the orthorhombic PtSi(101)/trigonal TiS2(0001) interface was studied in r²SCAN+rVV10, where its closest atomic contact across the interface equals 2.28 Å and its interface dipole (ID) equals -0.814 eV.

Within r²SCAN+rVV10, the cubic Ag(110)/orthorhombic TlF(001) interface, coincidence cell 3 is found to have a closest atomic contact across the interface of 2.47 Å and an interface dipole (ID) of 0.493 eV.

Fm-3m Na2O(111) on Fd-3m Si(111), fit 2 was studied in r²SCAN+rVV10, where its closest atomic contact across the interface equals 3.00 Å.

Within r²SCAN+rVV10, the tetragonal Gd2BiO2(101)/orthorhombic AlGaN2(100) [wurtzite (11-20)] interface is found to have a closest atomic contact across the interface of 1.76 Å and an interface dipole (ID) of -1.29 eV.

Fm-3m Pd(111) on Fm-3m K2PtCl6(110), fit 3 was studied in r²SCAN+rVV10, where its closest atomic contact across the interface equals 2.41 Å and its interface dipole (ID) equals -0.104 eV.

the hexagonal NbB2(10-11)/cubic Lu2O3(110) interface was studied in r²SCAN+rVV10, where its closest atomic contact across the interface equals 1.47 Å and its interface dipole (ID) equals 1.88 eV.

the cubic CsCl(110)/cubic Si(111) interface, coincidence cell 2 was studied in r²SCAN+rVV10, where its closest atomic contact across the interface equals 2.19 Å.

R-3c Zr3O(0001) on Pm-3m Mg3NF3(100) was studied in r²SCAN+rVV10, where its closest atomic contact across the interface equals 2.20 Å and its interface dipole (ID) equals 2.11 eV.